Computed values

We ran r2SCAN on P on Ge's site next to P on Ge's site in zinc-blende SiGe (F-43m) (an ordered alloy) (remark: P_Ge–P_Ge can rearrange into a lower defect) and found that its lowest energy found relative to the nearest pair (charge +2, 5.55 Å apart) is -0.13 eV. We ran r2SCAN on the Nb_Hf–Ca_Hf pair in m-hafnium oxide and found that its lowest energy found relative to the nearest pair (charge -1, 4.54 Å apart) is 0.32 eV. When the Ga_Zr–F_O pair in m-zirconia is calculated with r2SCAN, the lowest energy found relative to the nearest pair (charge 0, 4.91 Å apart) is 0.35 eV and the lowest energy found relative to the nearest pair (charge 0, 5.02 Å apart) is 0.37 eV. We ran r2SCAN on the Sn_Ge–P_Ge pair in Ge (germanium) and found that its lowest energy found relative to the nearest pair (charge +1, 4.01 Å apart) is 0.15 eV, its lowest energy found relative to the nearest pair (charge +1, 4.71 Å apart) is 0.18 eV and its lowest energy found relative to the nearest pair (charge +1, 5.68 Å apart) is 0.17 eV.